When C₁₄Cl₂F₈ in P2₁/c is calculated with r2SCAN+D4, the shear modulus is 5 GPa and the Young's modulus (Y) is 14 GPa.
When the (010) surface of Co₄PrTh in Pmmm is calculated with DFT-r2SCAN, the surface energy σ is 1.69 J/m².
We ran r2SCAN+rVV10 on HfMgO₃ in R3̄ and found that its volume is 11.4 Å³/atom.
When Ag₂Ti₃ in I4/mmm is calculated with DFT-r2SCAN, the theoretical Eg is 0.00 eV.
When O₆SnTi₂ in P3̄1m is calculated with DFT-HSE06, the theoretical Eg is 3.53 eV.
When sinhalite (AlBMgO₄) is calculated with Slack's formula on r2SCAN's elastic constants, the lattice thermal conductivity at room temperature from the Slack model is 19.4 W m-1 K-1.
We ran r2SCAN+rVV10 on the (001) surface of Mg₄P₃Rb in P4/mmm (remark: may be polar) and found that its surface energy σ is 0.93 J/m².
We ran strained cells' levels (r2SCAN, without spin-orbit coupling) on BiIrSe in P2₁3 and found that its conduction-band deformation potential is 4.4 eV.
When AgAlHg₂Te₄ in I4̄2m (temperature: 300, bands: hse06, carriers: electrons, doping: 19) is calculated with strained cells' stresses (r2SCAN), the longitudinal elastic constant cl (input to AMSET) is 62 GPa.
We ran r2SCAN+rVV10 on La₆Se₈Tb in Fm3̄m (remark: 4f moments left out) and found that its net spin moment is 0.00 μ_B/atom.
We ran G0W0 from r2SCAN on BaN₂Ti in P4/nmm (start: r²SCAN) and found that its lowest direct Eg^QP (G0W0 from r2SCAN) is 2.04 eV and its difference between the direct and fundamental band gaps (G0W0 from r2SCAN) is 0.17 eV.
We ran r2SCAN+U on Co₃La₄O₉ in Pnma and found that its volume is 13.8 Å³/atom.